With GGA-PBEsol, we obtain for LaAg$_{2}$Sn$_{2}$ (I4/mmm) a cell volume per atom of 23.8 Å^3/atom.
With optPBE-vdW, we obtain for I substituting for S (site 3 of 3) in Hf2PtS6 (P-3m1) (1 in 24) (remark: doubtful) a net magnetic moment of the simulation cell (spin only) of 0.136 Bohr magnetons and a max. atomic spin moment m$_{s}$ of 0.025 Bohr magnetons.
Calculations on a (11$\bar{2}$0)-oriented surface of Li$_{4}$ZnN$_{2}$ (R$\bar{3}$m) (3.6 Å thick) with r²SCAN yield an E$_{surf}$ of 0.78 J m-2.
With GGA-PBEsol, we obtain for $\mathrm{Ga_{Cd}}$ in Ag$_{2}$CdSiSe$_{3}$Te (Cm) (1-in-4 replacement) (remark: doubtful) a substitution energy of 0.64 eV.
With GGA-PBEsol, we obtain for the (11-20) surface of Mg2HgZnTe4 (P3m1) (11.2 Å film) a calculated E$_{g}$ of 1.44 eV.
Calculations on Cs$_{2}$MoO$_{2}$S$_{2}$ (C2/c) with PET-MAD-S 1.6 (machine-learned potential) yield a cell volume per atom of 28.9 Å^3/atom.
With GGA-PBEsol, we obtain for the (001) surface of GeTe2 (C2/c) (20.1 Å film) an E$_{surf}$ of 0.38 J m-2.
Calculations on $\mathrm{Sn_{Nb}}$ in palmierite-type Ba$_{3}$Nb$_{2}$O$_{8}$ (1-in-4 replacement) with AM05 yield a net magnetic moment of the simulation cell (spin only) of 1 Bohr magnetons and a max. atomic spin moment m$_{s}$ of 0.223 Bohr magnetons.